r2SCAN+rVV10 run on AlO6Ti2Tl (C2/m, no. 12) finished: volume = 13.0 Å³/atom
r2SCAN+U run on Co2F6Rb (P42/mmc, no. 131) finished: volume = 14.1 Å³/atom
r2SCAN+U run on Ca2CoFeO6 (P21/c) finished: volume = 10.6 Å³/atom
DFT-r2SCAN run on Li4S4Ti (I-4, no. 82) finished: magnetization M = 0.00 Bohr magnetons per atom
r2SCAN+rVV10 run on AlNiTa (Cmcm, no. 63), spin-unpolarized finished: calculated energy band gap = 0.00 eV
DFT-HSE06 run on LiTmO2 (lithium thulium oxide) (I41/amd, no. 141) (remark: 4f levels left out) finished: calculated direct gap Eg^dir = 6.20 eV
r2SCAN+U run on NiVCl6 (P312) finished: largest atom-resolved magnetic moment = 1.66 μB, μ0M = 0.00 T, energy by which FM order is favored over the best competing order = -8 meV per magnetic atom
r2SCAN+rVV10 run on F4RbSc (Cmcm, no. 63) finished: G-modulus = 21 GPa, E = 55 GPa